Task: estimate the ωB97X-D3(BJ) result for the homogeneous gas reaction MoO₂Cl₂ + HCOOH → MoO(HCOO)(OH)Cl₂ (addition route).
Answer: H···O distance for the cleaved bond in the product 4.00 Å, MBO of the broken H–O bond in the product 0.00, distance between the newly bonded Mo and O atoms in the product 2.04 Å, Mo–O Mayer bond order in the product (new bond) 1.00, distance between the newly bonded H and O atoms in the product 0.97 Å and H–O Mayer bond order in the product (new bond) 0.91

Q: What does ωB97X-D3(BJ) give for the reactant complex of the gas-phase silylation Co(acac)2 + SiHCl3 → Co(SiCl3)(acac) + Hacac (quartet; Hacac: acetylacetone (enol), acac: acetylacetonate)?
A: The r(H–O) for the bond made in the reaction is 2.62 Å and the bond order (Mayer) of the H–O bond formed on going from reactants to products is 0.00.

Q: What does ωB97X-D3(BJ) give for the reactant complex of the gas-phase reaction MoO2(acac)2 + cyclo[NHSiH2NHSiH2] → MoO2(cyclo[NSiH2NHSiH2])(acac) + Hacac (singlet; second reactant: a molecular model of a silazane ring of two Si; surface modeled: silicon nitride; Hacac: acetylacetone (enol), acac: acetylacetonate)?
A: The r(H–O) for the bond made in the reaction is 2.76 Å and the bond order (Mayer) of the H–O bond formed on going from reactants to products is 0.00.

Q: What does ωB97X-D3(BJ) give for the transition state of the gas-phase silylation Ir(acac)(cod) + SiHCl3 → Ir(SiCl3)(cod) + Hacac (singlet path, step 1 of 2; Hacac: acetylacetone (enol), acac: acetylacetonate, cod: 1,5-cyclooctadiene)?
A: The r(H–O) for the bond made in the reaction is 2.33 Å and the bond order (Mayer) of the H–O bond formed on going from reactants to products is 0.00.

Task: estimate the ωB97X-D3(BJ) result for the transition state of the gas-phase addition Mo((CH3)3CN)2Cl2 + CH3OH → Mo((CH3)3CNH)((CH3)3CN)(CH3O)Cl2 (on the singlet potential energy surface).
Answer: interatomic distance R(H-O) of the cleaving bond 1.31 Å, order of the breaking hydrogen-oxygen bond from Mayer analysis 0.39, r_Mo–O (forming bond) 2.19 Å, Mayer bond order (MBO) of the Mo–O bond being formed 0.49, r_H–N (forming bond) 1.22 Å and Mayer bond order (MBO) of the H–N bond being formed 0.47

Task: estimate the ωB97X-D3(BJ) result for the gas-phase reaction Mo((CH3)3CN)2(N(CH3)2)2 + SiH3OH → Mo((CH3)3CNH)((CH3)3CN)(N(CH3)2)2(OSiH3) (second reactant: a molecular model of a lone silanol, in its smallest model; surface modeled: silica).
Answer: H···O distance for the cleaved bond in the product 2.24 Å, MBO of the broken H–O bond in the product 0.00, distance between the newly bonded Mo and O atoms in the product 2.05 Å, Mo–O Mayer bond order in the product (new bond) 0.65, distance between the newly bonded H and N atoms in the product 1.01 Å and H–N Mayer bond order in the product (new bond) 0.92

Task: estimate the ωB97X-D3(BJ) result for the reactant complex of the gas-phase protolysis Cu(P(CH3)3)(acac) + N2H4 → Cu(P(CH3)3)(NH2NH) + Hacac (singlet; Hacac: acetylacetone (enol), acac: acetylacetonate).
Answer: r(H–O) for the bond made in the reaction 2.10 Å and bond order (Mayer) of the H–O bond formed on going from reactants to products 0.04